Calculated properties

| Formula | System | Method | Remark | Result |
|---|---|---|---|---|
| near-interface Ge DB (three Ge back bonds) with extra H in Al$_2$O$_3$/Ge(001) | top interface Al$_2$O$_3$/Ge(001), no. 1, 0.3 Å on the Ge side | r2SCAN meta-GGA | one site in one model; includes a wider rearrangement of the stack; a lower structure may be missing; not checked against measurements | defect passivation energy with chemical potentials set by H$_2$ molecules (Fermi energy at Ge midgap, negative if exothermic) 0.61 eV |
| the reaction CHCHCHCHCHO* + O* → CHCHCCHCHO* + OH* on Ru(0001) | - | harmonic transition-state theory on optB88-vdW//rev-vdW-DF2 | the same calculation in rev-vdW-DF2 missed its lab check on barriers | 200 °C forward rate constant per site at unit coverages, log10(k/s⁻¹) -1.6; 300 °C forward rate constant per site at unit coverages, log10(k/s⁻¹) 1.0; 400 °C forward rate constant per site at unit coverages, log10(k/s⁻¹) 2.9; lg(k$_{rev}$/s⁻¹) at 300 °C, site-normalised, unit coverages 4.4 |
| Hf$_{0.5}$Zr$_{0.5}$O$_2$:Ca (Pca2₁, 3.12% cation-site substitution, 1.56% of O sites vacant for charge balance) | coherent with the (111) plane of the polar phase at -2% biaxial strain, in its own most stable orientation, one SQS supercell (Zr$_{16}$Hf$_{15}$CaO$_{63}$) | DFT-LDA | not checked against measurements | ΔE vs. polar Pca21 film 0.0 meV per formula unit |
| indium gallium oxide (amorphous, 1 In per 2 Ga) | O atom (bonded to 2 In and 2 Ga; 3.62 Å from the defect) at interstitial H (charge +1; as a hydroxyl; nearest metals Ga at 2.3 Å, In at 2.5 Å, Ga at 2.7 Å, Ga at 2.8 Å and In at 3.1 Å) | LAK on r2SCAN geometries | such values missed their lab check; a learned potential made the glass | nuclear quadrupole coupling constant C_Q of ¹⁷O 2.58 MHz |